{"formula": "CdSiN2", "sg": "Pna2_1", "xc": "DFT-r2SCAN", "m*_h,∥c [m_0]": 0.55, "m_h* along b [m_0]": 1.8, "m_h* (∥ a) [m_0]": 2.5}
{"formula": "CaLa2Pt9", "sg": "R-3m", "xc": "DFT-r2SCAN", "single-crystal elastic constant C11 [GPa]": 248, "single-crystal elastic constant C12 [GPa]": 133, "single-crystal elastic constant C13 [GPa]": 118, "single-crystal elastic constant C33 [GPa]": 262, "single-crystal elastic constant C44 [GPa]": 42.9, "single-crystal elastic constant C14 [GPa]": 12.0}
{"formula": "zinc fluoride", "sg": "P4_2/nmc", "xc": "DFT-r2SCAN", "Zn 3d PDOS per atom integrated over occupied states": 10, "occupied Zn 3d band center relative to the valence band maximum [eV]": -2.74, "F 2p PDOS per atom integrated over occupied states": 5.8, "occupied F 2p band center relative to the valence band maximum [eV]": -2.41}
{"formula": "Ni4Ir2Pt3", "sg": "C2/m", "xc": "DFT-r2SCAN", "mean Bader charge on nickel atoms [e]": 0.35, "mean Bader charge on iridium atoms [e]": -0.13, "mean Bader charge on platinum atoms [e]": -0.39}
{"formula": "Hf3Rh2CuZn3", "sg": "P-62m", "xc": "DFT-r2SCAN", "NN Cu–Zn separation [angstrom]": 2.47, "NN Rh–Zn separation [angstrom]": 2.70, "NN Hf–Rh separation [angstrom]": 2.73}
{"formula": "La2Ni4PdSb3", "sg": "P-4m2", "xc": "DFT-r2SCAN", "DOS at E_F [per eV per atom]": 0.63}
{"formula": "Mn3Ni12Si", "sg": "P4/mmm", "xc": "DFT-r2SCAN", "closest Ni–Ni contact distance [angstrom]": 2.43, "NN Ni–Si separation [angstrom]": 2.43, "NN Mn–Ni separation [angstrom]": 2.50}
{"formula": "La3Pt2Sn4", "sg": "C2/m", "xc": "DFT-r2SCAN", "ω_p [eV]": 2.64, "root-mean-square Fermi velocity [×10⁵ m/s]": 3.45, "ρλ [×10⁻¹⁶ Ω m²]": 27.7, "smallest principal plasma frequency [eV]": 2.08, "maximum Drude plasma frequency [eV]": 3.03, "best-axis ρλ [×10⁻¹⁶ Ω m²]": 24.1}
{"formula": "LiFeP", "sg": "P4/nmm", "xc": "DFT-r2SCAN", "T_CW [K]": -1240}
{"formula": "NiPd2Pt", "sg": "P4mm", "xc": "DFT-r2SCAN", "remark": "metallic, and in good metals electrons carry most of the heat", "Pugh's ratio B/G": 2.56, "longitudinal wave speed c_L [km s⁻¹]": 4.78, "transverse sound velocity [km s⁻¹]": 2.42, "average speed of sound [km s⁻¹]": 2.72, "Debye temperature [K]": 335, "κ_L,min [W/(m·K)]": 0.92}
{"formula": "BaAg2CrS4", "sg": "I222", "xc": "DFT-HSE06", "calculated bandgap [eV]": 0.61}
{"formula": "Ba2LaSnSe5", "sg": "Cmc21", "xc": "r2SCAN+rVV10", "single-crystal elastic constant C44 [GPa]": 16.9, "single-crystal elastic constant C55 [GPa]": 26.2, "single-crystal elastic constant C66 [GPa]": 22.6}
{"formula": "La6InSb", "sg": "P4/mmm", "xc": "DFT-r2SCAN", "remark": "metallic, and in good metals electrons carry most of the heat", "Pugh's ratio B/G": 1.84, "longitudinal wave speed c_L [km s⁻¹]": 3.24, "transverse sound velocity [km s⁻¹]": 1.82, "average speed of sound [km s⁻¹]": 2.03, "Debye temperature [K]": 190, "κ_L,min [W/(m·K)]": 0.38}
{"formula": "Tl2GaVCl6", "sg": "P-1", "xc": "r2SCAN+U+rVV10", "net magnetic moment μ [μB per atom]": 0.00}
{"formula": "KMnNpO6", "sg": "P312", "xc": "r2SCAN+U", "ΔH_f [eV/atom]": -2.20}
{"formula": "Nb3SI3Br3Cl", "sg": "P3m1", "xc": "r2SCAN+rVV10", "mean Bader atomic volume of niobium [Å^3]": 14.4, "mean Bader atomic volume of sulfur [Å^3]": 25.1, "mean Bader atomic volume of iodine [Å^3]": 37.5, "mean Bader atomic volume of bromine [Å^3]": 31.3, "mean Bader atomic volume of chlorine [Å^3]": 27.9}